Simulation summary

r2SCAN+D3(BJ) run on Al4N3P (P-43m, cubic) finished: calculated E_g (direct) = 0.291 eV
HSE run on tetragonal LaOCl (P4/nmm) finished: calculated band gap E_g = 5.7 eV
GGA-PBEsol run on alpha-cristobalite silica, biaxial ε_∥ = -0.75%, (001) plane finished: out-of-plane strain ε_⊥ for the (001) orientation = -0.265 %
GGA-PBEsol run on NbWO5 (I4mm) finished: density of states within about 0.2 eV of the Fermi energy = 0.270 states/eV per atom